Calculated properties

According to DFT-PBE, a (001)-oriented Cu3Al2 surface [C2/m] (4.3-Å-thick slab) has an average nearest-neighbor distance ⟨dNN⟩ of 2.493 Å, a geometric slab thickness excluding atomic radii of 2.887 Å and a minimum atomic pair distance r_min of 2.489 Å.
According to DFT-PBEsol, a (10-10)-oriented hexagonal RhB surface (8.7-Å-thick slab) has an average nearest-neighbor distance ⟨dNN⟩ of 2.084 Å, a geometric slab thickness excluding atomic radii of 7.578 Å and a minimum atomic pair distance r_min of 1.965 Å.
According to DFT-PBE, a (0001)-oriented hcp Cd surface (15.9-Å-thick slab) has an average nearest-neighbor distance ⟨dNN⟩ of 3.020 Å, a geometric slab thickness excluding atomic radii of 14.36 Å and a minimum atomic pair distance r_min of 3.020 Å.
According to DFT-PBE, the (010) surface of TiIrSi2 [Pmc21] (4.7 Å film) has an average nearest-neighbor distance ⟨dNN⟩ of 2.442 Å, a geometric slab thickness excluding atomic radii of 3.910 Å and a minimum atomic pair distance r_min of 2.359 Å.
At the DFT (LDA) level, the (001) surface of CuS2 [Pa-3] (5.7 Å film) shows an average nearest-neighbor distance ⟨dNN⟩ of 2.142 Å, a geometric slab thickness excluding atomic radii of 4.041 Å and a minimum atomic pair distance r_min of 2.056 Å.
According to DFT-PBE, a (11-20)-oriented h-MgO surface [P63/mmc] (8.8-Å-thick slab) has an average nearest-neighbor distance ⟨dNN⟩ of 2.002 Å, a geometric slab thickness excluding atomic radii of 7.042 Å and a minimum atomic pair distance r_min of 1.981 Å.
According to r²SCAN+rVV10, a sheet of MoO3-II (layer count 2) has an average nearest-neighbor distance ⟨dNN⟩ of 1.755 Å, a thickness between the outermost atoms of 13.17 Å and an average layer spacing d_avg of 6.931 Å.
At the DFT-PBEsol level, a (10-10)-oriented 1T-NiTe2 surface [P-3m1] (6.6-Å-thick slab) shows an average nearest-neighbor distance ⟨dNN⟩ of 2.493 Å, a geometric slab thickness excluding atomic radii of 5.207 Å and a minimum atomic pair distance r_min of 2.489 Å.
According to DFT-PBEsol, a (100)-oriented ZrGeO4 surface [Cmmm] (6.5-Å-thick slab) has an average nearest-neighbor distance ⟨dNN⟩ of 1.887 Å, a geometric slab thickness excluding atomic radii of 6.301 Å and a minimum atomic pair distance r_min of 1.760 Å.
At the DFT-PBEsol level, a (11-20)-oriented CsBrF6 surface [R-3] (11.9-Å-thick slab) shows an average nearest-neighbor distance ⟨dNN⟩ of 2.037 Å, a geometric slab thickness excluding atomic radii of 10.89 Å and a minimum atomic pair distance r_min of 1.861 Å.
At the DFT-PBE level, a (11-20)-oriented CdMnTe2 surface [P-3m1] (8.5-Å-thick slab) shows an average nearest-neighbor distance ⟨dNN⟩ of 2.873 Å, a geometric slab thickness excluding atomic radii of 8.246 Å and a minimum atomic pair distance r_min of 2.842 Å.
According to DFT-PBEsol, a (001)-oriented theta-Al2O3 surface (10.9-Å-thick slab) has an average nearest-neighbor distance ⟨dNN⟩ of 1.768 Å, a geometric slab thickness excluding atomic radii of 9.913 Å and a minimum atomic pair distance r_min of 1.710 Å.